First-principles data

[rev-vdW-DF2] monoclinic MgGeO₃ (P2₁/m, no. 11), +1.5% uniaxial strain along [010]: hole effective mass (harmonic mean over directions) = 3.705 m_0, elastic strain energy = 2.094 meV atom⁻¹, longitudinal stress in uniaxial tension (+) or compression (−) = 3.918 GPa